Simulation summary

Calculations on calcium zirconium oxide [R3̄c] with r2SCAN yield a first-neighbor distance r(Zr–O) of 2.09 angstrom and a first-neighbor distance r(Ca–O) of 2.30 angstrom. Calculations on K2LaYTe4 [P2/m] with r2SCAN shifted to the HSE06 gap + SOC yield a computed excess of the optical onset over the energy gap of 0.71 eV, a direct optical absorption onset E_onset at 10 μm⁻¹ of 2.70 eV, a coefficient of direct absorption for 589 nm light of 0.015 per μm and a limiting efficiency of a 0.5-micrometre-thick solar cell based on the direct absorption spectrum of 9.1 %. Calculations on Ni₁₄GaP (nickel gallium phosphide) [P4/mmm] with r2SCAN yield a gallium electric field gradient (Vzz) of 0.05 ×10²¹ V/m², a ηQ(Ga) of 0.00, a Ga quadrupolar coupling constant CQ (absolute value) of 0.212 MHz, a highest zero-field quadrupole resonance frequency of the Ga nuclei of 0.106 MHz, a phosphorus electric field gradient (Vzz) of -0.11 ×10²¹ V/m² and a ηQ(P) of 0.00. Calculations on the Ni-Cu-Zn compound NiCuZn₄ [C2/m] with r2SCAN yield a number of 3d electrons per nickel atom in filled states of 9.1, a normalized first moment of the occupied Ni 3d projected density of states about EF of -1.74 eV, a number of 3d electrons per copper atom in filled states of 9.8, a normalized first moment of the occupied Cu 3d projected density of states about EF of -3.50 eV, a number of 3d electrons per zinc atom in filled states of 10 and a normalized first moment of the occupied Zn 3d projected density of states about EF of -7.79 eV. With r2SCAN, we obtain for AgTeF₆ [P3̄1c] a lightness in the CIE L*a*b* color space of 48, a CIE 1976 a* coordinate of 33, a yellowness (b*) of 69 and a chroma in the CIE L*a*b* colour space of 76. Calculations on KCr₃F₉ (potassium chromium fluoride) [Amm2] with HSE06 yield a computed Eg (one spin channel) of 8.79 eV. With r2SCAN+rVV10, we obtain for CsCuHfTe₃ (cesium copper hafnium telluride) [P2₁/m] a computed VBM–CBM gap of 0.2 eV. Calculations on PbZnSe₂O₈ [R3̄] with r2SCAN yield an electron effective mass mn* (density of states) of 0.64 m0, a CB effective density of states at 300 K of 1.3e+19 cm^-3, an energy separation to the next conduction band of 1.25 eV, a valence-band hole effective mass of 5.0 m0, an effective hole mass for density of states calculations of 15 m0 and a hole effective density of states (Nv) at 300 K of 1.4e+21 cm^-3. With r2SCAN, we obtain for the Sr-Ca-La-In compound SrCa₂LaIn₄ [R3̄m] a computed VBM–CBM gap of 0.0 eV. Calculations on AlBeY₂BO₇ [P2₁] with r2SCAN shifted to the HSE06 gap yield a refractive index in the long-wavelength limit of 1.79, an optical permittivity ε_opt of 3.20, a refractive index at a wavelength of 589 nm of 1.81, a Δn (long-wavelength limit) of 0.021, an optical anisotropy Δn (589 nm) of 0.023 and an Abbe value of 64. With r2SCAN, we obtain for the Mg-Pd-Pt-Ga compound Mg₃PdPt₂Ga₃ [P6̄2m] a lightness in the CIE L*a*b* color space of 89, a CIE 1976 a* coordinate of -2, a yellowness (b*) of 6 and a chroma in the CIE L*a*b* colour space of 6. Calculations on the Ag-In-Sn compound AgIn₂Sn [P3̄m1] with r2SCAN yield a hyperbolic window width of 0.00 eV and a mean ε2 over 800–2500 nm (interband only, no Drude term) of 54.